Computed values

formula & symmetry & system & theory & remark & result \\
\hline
ZnEt2 adsorbed on bare In0.5Ga0.5As(110) & - & non-dissociative adsorption, θ = 0.51 nm⁻² & ωB97M-V//r2SCAN+rVV10 & the same calculation in r2SCAN+rVV10 missed its lab check; the alloy is an ordered stand-in & energy of adsorption, negative when adsorption is favorable -1.15 eV \\
a-In–Ga–Zn–O with cation ratio In:Ga:Zn = 1:4:1 & - & Ga atom (neighbours O at 1.86, 1.92, 1.95, 1.99 and 2.02 Å; nearest metal Ga at 2.83 Å; 2.03 Å from the defect) at an O vacancy (charge +1; the missing O was bonded to 3 Ga; nearest metals Ga at 1.7 Å, Ga at 2.0 Å, Ga at 2.1 Å, Ga at 2.8 Å and Ga at 3.4 Å) & HSE06 on r2SCAN geometries & a learned potential made the glass; this form is never the stable one in HSE06 & spin-up minus spin-down s-electron count in the atomic PAW sphere 0.005 electrons; p component of the local spin magnetization in the PAW sphere 0.009 electrons; d component of the site-projected spin magnetisation (PAW sphere) 0.007 electrons \\
bare Ru(0001) & - & reaction MoO2Cl2 → MoO2Cl2* (between the inhibitors) at a full inhibitor layer of trimethoxy(propyl)silane (bound by Si(nPr)(OMe)3 → SiC6H15O3* + ½ H2; 1.9 per nm²), 1.57 nm² cell, gas at 10 Pa & transition-state theory on r2SCAN+rVV10 & not checked against measurements; from a constrained structure, not a true saddle; the adsorbed precursor is ionized, so this holds only at about one per cell; the inhibitors move aside, over an unknown barrier; the top may be a constrained point on the way into the layer; with estimated vibrations & log10 of the forward prefactor in s⁻¹ at 400 °C, with the adsorbed state as the initial state 12.2; log10 of the forward rate constant from the adsorbed state (s⁻¹) at 400 °C 8.7 \\
tetragonal (P42/nmc) HfO2 with Al on 6.25% of the cation sites and compensating vacancies on 1.56% of the O sites & - & clamped to the polar phase's (111) plane at -1% biaxial strain, in its own lowest orientation, one quasi-random Hf30Al2O63 cell & PBEsol & not checked against measurements; the tetragonal cell is distorted, and is tetragonal only on average & ε$_∞$ (mean) 5.01 \\
(Al, Ge)-codoped Hf$_{0.5}$Zr$_{0.5}$O$_2$ in the antipolar Pbca structure (12.5% and 6.25% cation substitution, respectively, with compensating vacancies at 3.12% of O sites) & - & stress-free, Hf$_{13}$Zr$_{13}$Al$_4$Ge$_2$O$_{62}$ SQS supercell, one configuration & LDA & not checked against measurements & shortest edge length of the pseudo-cubic unit cell 4.937 angstrom; intermediate pseudocubic lattice parameter 4.989 angstrom; largest pseudocubic lattice parameter 5.102 angstrom \\
CaPd$_2$Si$_2$ & I4/mmm & r2SCAN-relaxed structure & LAK & - & ⟨v$_F$⟩ 6.45 ×10⁵ m/s \\
a-In–Ga–Zn–O with cation ratio In:Ga:Zn = 2:1:2 & - & O atom (of a hydroxyl; neighbours Zn at 2.11 Å (which has 4 O), In at 2.28 Å (5 O), In at 2.48 Å (5 O); H at 0.982 Å; 0.98 Å from the defect) at interstitial H (charge +1; as a hydroxyl; nearest metals In at 2.5 Å, Zn at 2.7 Å, In at 2.8 Å, Ga at 2.9 Å and In at 3.1 Å) & LAK on r2SCAN geometries & such values missed their lab check; a learned potential made the glass & ¹⁷O quadrupolar coupling constant C_Q -5.03 MHz; quadrupolar asymmetry parameter η$_Q$ 0.43 \\
Bi_5/H:Si(100)-(2×1), each dimer atom singly H-capped & - & not reacted with the substrate & rev-vdW-DF2 & the same calculation in r2SCAN+rVV10 missed its lab check; the flat form isn't level & energy of the heaped or upright form less the flat-lying form -0.96 eV \\